Simulation summary

With r2SCAN meta-GGA, we obtain for Sr3Pd4Ge4 (Immm) an ε′(633 nm) of -6.8 and an imaginary relative permittivity (2nk) at 633 nm of 8.6.
Calculations on TaV4W (F-43m) with r2SCAN meta-GGA yield an ε′(633 nm) of 11 and an imaginary relative permittivity (2nk) at 633 nm of 42.
With r2SCAN meta-GGA, we obtain for ScRuGa (P-62m) an ε′(633 nm) of 10 and an imaginary relative permittivity (2nk) at 633 nm of 24.
Calculations on Sc3Ru3AsP2 (P-62m) with r2SCAN meta-GGA yield an ε′(633 nm) of 9.6 and an imaginary relative permittivity (2nk) at 633 nm of 21.
With r2SCAN meta-GGA, we obtain for LaYPd4In2 (P-6m2) an ε′(633 nm) of -5.7 and an imaginary relative permittivity (2nk) at 633 nm of 6.2.
Calculations on LaPd2AlSn (P4/nmm) with r2SCAN meta-GGA yield an ε′(633 nm) of -11 and an imaginary relative permittivity (2nk) at 633 nm of 13.
Calculations on ordered Mg0.5Zn1.5Cu (P63/mmc) with r2SCAN meta-GGA yield an ε′(633 nm) of -17 and an imaginary relative permittivity (2nk) at 633 nm of 19.
With r²SCAN+rVV10, we obtain for Sr2CuSbP (Cmc21) an ε′(633 nm) of 7.1 and an imaginary relative permittivity (2nk) at 633 nm of 4.7.
With r2SCAN meta-GGA, we obtain for AgZnGa2 (P4/mmm) an ε′(633 nm) of -25 and an imaginary relative permittivity (2nk) at 633 nm of 19.
With r²SCAN+rVV10, we obtain for TaPtTe5 (Cmcm) an ε′(633 nm) of 4.4 and an imaginary relative permittivity (2nk) at 633 nm of 12.
Calculations on La5GaTe4 (I4/m) with r²SCAN+rVV10 yield an ε′(633 nm) of 2.2 and an imaginary relative permittivity (2nk) at 633 nm of 7.4.
With r2SCAN meta-GGA, we obtain for Hf4MnPd (P4/mmm) an ε′(633 nm) of -1.2 and an imaginary relative permittivity (2nk) at 633 nm of 22.
Calculations on LaMg5Pd2 (Immm) with r2SCAN meta-GGA yield an ε′(633 nm) of -14 and an imaginary relative permittivity (2nk) at 633 nm of 11.
With r²SCAN+rVV10, we obtain for Cs2HgI (Cmcm) an ε′(633 nm) of 1.9 and an imaginary relative permittivity (2nk) at 633 nm of 1.9.
Calculations on Sr3Cu4Sn4 (Immm) with r2SCAN meta-GGA yield an ε′(633 nm) of -0.90 and an imaginary relative permittivity (2nk) at 633 nm of 11.
Calculations on Fe7PtN2 (Fm-3m) with r2SCAN meta-GGA yield an ε′(633 nm) of 4.9 and an imaginary relative permittivity (2nk) at 633 nm of 20.